DFT results

CsBi2ClF6 (#12) by hybrid DFT (HSE06) => computed bandgap energy 5.95 eV
NbSe2IBr (#8) by r²SCAN+rVV10 => density 5.40 g/cm³, energy above the lowest-energy combination of other phases 10 meV atom⁻¹, cohesive energy 3.80 eV/atom
Na3PO3S (#161) by DFT (r2SCAN) => volume 15.3 Å^3/atom
AlSiP3 (#62) by DFT (r2SCAN) => formation energy from the elements -0.38 eV/atom
BaSmNi2O5 (#123) by DFT (r2SCAN) (remark: 4f moments left out) => net spin moment 0.00 μ_B/atom
indium telluride chloride (#58) by hybrid DFT (HSE06) => computed bandgap energy 2.58 eV
NiRu2Be2Ge (#164) by DFT (r2SCAN) => density 8.77 g/cm³, energy above the lowest-energy combination of other phases 42 meV atom⁻¹, cohesive energy 5.11 eV/atom, density of states at the Fermi energy 0.36 per eV per atom
La2GeBr2 (#164) by HSE06 with spin-orbit coupling => E_inv (HSE06, negative for inverted bands) 0.80 eV, E_g (HSE06+SOC) 0.62 eV, topological bandgap E_g,topo (HSE06) 0.00 eV
CsSrF3 (Pm-3m) by DFT (r2SCAN) => density 4.26 g/cm³, energy above the lowest-energy combination of other phases 18 meV atom⁻¹, cohesive energy 4.69 eV/atom
Ag3Sn (#25) by DFT (r2SCAN) => formation energy from the elements 0.07 eV/atom [measured: Ag3Sn (Pmmn): formation enthalpy -16.8 kJ/mol (298 K)]
sodium yttrium sulfide (#166) by r²SCAN+rVV10 => density 3.27 g/cm³, energy above the lowest-energy combination of other phases -150 meV atom⁻¹, cohesive energy 5.06 eV/atom
Ti5N4S (#166) by DFT-PBEsol => net spin moment 0.00 μ_B/atom